Computed values

When an adlayer of dmbd on Ru(10-11) (0.93 nm² cell, dmbd: 2,3-dimethylbutadiene) is calculated with optB88-vdW//rev-vdW-DF2 (remark: not checked against measurements; a forced packing, past saturation), the mean adsorption energy (per adsorbate, negative for favorable adsorption) at a surface density of 4.3 nm⁻² is -0.80 eV.